Calculations on Sr2Ca2SbBiO in I4mm (+2% uniaxial strain along [001]) with MS-PBEl yield a strain energy of 2.124 meV/atom and a uniaxial stress (tension positive) of 1.167 GPa.

With DFT-LDA, we obtain for In5N2As2Sb in R3m (remark: doubtful: it includes the strain energy of another functional's geometry) a formation energy per atom of 0.10 eV atom⁻¹.

With DFT (PBEsol), we obtain for Ti4W2C5Si in P3m1 a N(E) within ~0.4 eV of E_F of 0.528 states/eV per atom.

Calculations on YCoSi in P4/nmm with r2SCAN meta-GGA yield a ρ_calc of 5.617 g/cm^3, a ⟨d_NN⟩ of 2.513 Å, an a-axis length of 3.899 Å, a lattice constant c of 6.843 Å and a mean Co-site bond distance (CN = 4) of 2.313 Å.

With PBEsol+U, we obtain for ZnCdMg2O4 in P-42m a wavenumber of the lowest-lying optical phonon at the Brillouin zone centre (negative if imaginary) of 106.9 cm-1, a mean high-frequency relative permittivity of 4.104 and a directionally averaged long-wavelength refractive index of 2.026.

With r2SCAN+D3(BJ), we obtain for HfSSe in Pmn2_1 (remark: without LO-TO splitting) a highest phonon wavenumber at q = 0 (without LO–TO splitting) of 314 cm-1.

With DFT (PBEsol), we obtain for Al3P2Sb in I-4m2 (+2% biaxial strain in the (001) plane, other dimensions held) a strain energy of 9.106 meV/atom and a mean in-plane stress σ_∥ (positive = tensile) of 3.058 GPa.

Calculations on In2CdNi9 in P-3m1 with DFT (PBEsol) yield a formation energy per atom of 0.00 eV atom⁻¹.

Calculations on Al2GaSb3 in P31m with PET-MAD-S 1.6 (machine-learned potential) yield a direction-averaged lattice contribution to the thermal conductivity at room temperature of 34.07 W/mK, a κ_L perpendicular to c at room temperature of 33.67 W/mK, a κ_ph ∥ c at room temperature of 34.85 W/mK and a directionally averaged lattice thermal conductivity at room temperature without isotope scattering of 34.73 W/mK.

With HSE06+D3(BJ), we obtain for AuAgS in P2_1/m (+2% biaxial strain in the (100) plane, other dimensions held) a calculated minimum direct energy gap of 0.771 eV, a strain energy of 6.156 meV/atom and a mean in-plane stress σ_∥ (positive = tensile) of 2.266 GPa.

Calculations on α-Cr2Ti (+3% biaxial strain in the (001) plane) with MACE-MPA-0 (machine-learned potential) yield a strain energy of 9.875 meV/atom and a mean in-plane stress σ_∥ (positive = tensile) of 4.177 GPa.

Calculations on PtCsH2 in Cmcm (on the lattice of FrPtH2) with PET-MAD-S 1.6 (machine-learned potential) (remark: without LO-TO splitting) yield a highest phonon wavenumber at q = 0 (without LO–TO splitting) of 1561 cm-1.